{"formula": "Be4LiP3", "sg": "I-4m2, #119", "xc": "r2SCAN meta-GGA", "compression modulus [GPa]": 61}
{"formula": "Mn2O3", "sg": "C2/c", "expt.": "Mn2O3 (phase not stated): bulk modulus 169.1 GPa", "xc": "r2SCAN+U", "compression modulus [GPa]": 160}
{"formula": "InSb", "sg": "R-3m, #166", "expt.": "InSb (F-43m): bulk modulus 46.5 GPa (300 K, from single-crystal elastic constants)", "xc": "r2SCAN+rVV10", "compression modulus [GPa]": 44}
{"formula": "MgNiMnO4", "sg": "Cmmm", "xc": "r2SCAN+U", "compression modulus [GPa]": 144}
{"formula": "La9Co2Bi9", "sg": "I4/mmm", "xc": "r2SCAN meta-GGA", "compression modulus [GPa]": 54}
{"formula": "Fe3Ge2Mg3Sn", "sg": "Pmmn, #59", "xc": "r2SCAN meta-GGA", "compression modulus [GPa]": 80}
{"formula": "Ca3IrO6", "sg": "P21/c", "xc": "r2SCAN meta-GGA", "compression modulus [GPa]": 130}
{"formula": "CrInMo2O6", "sg": "R3, #146", "xc": "r2SCAN+U", "compression modulus [GPa]": 203}